{"formula": "Ag₃ReBr₂F₆", "sg": "C2/m, #12", "xc": "r²SCAN", "field gradient Vzz (Re) [×10²¹ V/m²]": 28.8, "field gradient's asymmetry (Re)": 0.65, "quadrupole coupling size (Re) [MHz]": 1352, "highest NQR line (Re) [MHz]": 379, "field gradient Vzz (Br) [×10²¹ V/m²]": 16.1, "field gradient's asymmetry (Br)": 0.63}
{"formula": "RbPtTeO6", "sg": "P312", "xc": "r²SCAN", "field gradient Vzz (O) [×10²¹ V/m²]": -13.4, "field gradient's asymmetry (O)": 0.71, "quadrupole coupling size (O) [MHz]": 8.31, "highest NQR line (O) [MHz]": 2.31}